Computed values

titanium cobalt rhodium antimonide (Ti₂CoRhSb₂) [Pm, no. 6]
functional: DFT (r2SCAN)
electrons per atom (filled shells, Sb 5s): 1.5
band centre from the valence band top (filled shells, Sb 5s): -10.16 eV
electrons per atom (filled shells, Sb 5p): 3.7
band centre from the valence band top (filled shells, Sb 5p): -3.60 eV

barium tin fluoride (BaSnF₄) [R3̄m, no. 166]
functional: DFT (r2SCAN)
electrons per atom (filled shells, Ba 5p): 5.9
band centre from the valence band top (filled shells, Ba 5p): -10.69 eV
electrons per atom (filled shells, Sn 5s): 1.9
band centre from the valence band top (filled shells, Sn 5s): -3.33 eV
electrons per atom (filled shells, Sn 5p): 0.7
band centre from the valence band top (filled shells, Sn 5p): -4.11 eV

Cs3Tm3PuS8 [R-3m]
functional: r2SCAN+rVV10
electrons per atom (filled shells, Cs 5p): 6.0
band centre from the valence band top (filled shells, Cs 5p): -8.16 eV
electrons per atom (filled shells, Tm 5d): 1.8
electrons per atom (filled shells, Pu 6d): 2.4
electrons per atom (filled shells, Pu 5f): 5.0
band centre from the valence band top (filled shells, Pu 5f): -1.19 eV

Sc2HfZrO [P4/mmm]
functional: DFT (r2SCAN)
electrons per atom (filled shells, O 2p): 4.9
band centre from the Fermi level (filled shells, O 2p): -6.27 eV

mercury indium bromide (HgInBr) [P4/nmm, no. 129]
functional: r2SCAN+rVV10
electrons per atom (filled shells, Hg 5d): 10
band centre from the Fermi level (filled shells, Hg 5d): -7.01 eV
electrons per atom (filled shells, In 5s): 1.9
band centre from the Fermi level (filled shells, In 5s): -3.85 eV
electrons per atom (filled shells, In 5p): 1.2
electrons per atom (filled shells, Br 4p): 5.3

Ca₂Au₆Sn₃ intermetallic [P6̄2m, no. 189]
functional: DFT (r2SCAN)
electrons per atom (filled shells, Au 5d): 9.7
band centre from the Fermi level (filled shells, Au 5d): -4.79 eV
electrons per atom (filled shells, Sn 5s): 1.6
band centre from the Fermi level (filled shells, Sn 5s): -7.94 eV
electrons per atom (filled shells, Sn 5p): 3.3
band centre from the Fermi level (filled shells, Sn 5p): -3.38 eV

CsVO(PO4) [P212121]
functional: r2SCAN+U
electrons per atom (filled shells, O 2p): 4.9
band centre from the valence band top (filled shells, O 2p): -3.96 eV

nickel manganese vanadium sulfide (NiMnVS₄) [Imma, no. 74]
functional: DFT (r2SCAN)
electrons per atom (filled shells, S 3p): 4.7
band centre from the Fermi level (filled shells, S 3p): -3.87 eV

Y₄AuAl₃ intermetallic [P4/mmm, no. 123]
functional: DFT (r2SCAN)
electrons per atom (filled shells, Y 4d): 2.2
band centre from the Fermi level (filled shells, Y 4d): -2.34 eV
electrons per atom (filled shells, Au 5d): 9.6
band centre from the Fermi level (filled shells, Au 5d): -5.11 eV
electrons per atom (filled shells, Al 3p): 2.2
band centre from the Fermi level (filled shells, Al 3p): -2.28 eV

Ta₂Ni₂Ir intermetallic [P4/mbm, no. 127]
functional: DFT (r2SCAN)
electrons per atom (filled shells, Ta 5d): 4.1
band centre from the Fermi level (filled shells, Ta 5d): -3.32 eV
electrons per atom (filled shells, Ni 3d): 8.7
band centre from the Fermi level (filled shells, Ni 3d): -2.96 eV
electrons per atom (filled shells, Ir 5d): 7.9
band centre from the Fermi level (filled shells, Ir 5d): -3.40 eV

Ag₁₂Ga₆Al intermetallic [R3̄, no. 148]
functional: DFT (r2SCAN)
electrons per atom (filled shells, Al 3p): 2.6
band centre from the Fermi level (filled shells, Al 3p): -3.43 eV

thallium lanthanum copper sulfide (TlLa₂CuS₄) [Cmcm, no. 63]
functional: r2SCAN+rVV10
electrons per atom (filled shells, Tl 6s): 1.9
band centre from the valence band top (filled shells, Tl 6s): -4.47 eV
electrons per atom (filled shells, Tl 6p): 0.8
electrons per atom (filled shells, La 5d): 1.8
electrons per atom (filled shells, La 4f): 0.2
band centre from the valence band top (filled shells, La 4f): -1.81 eV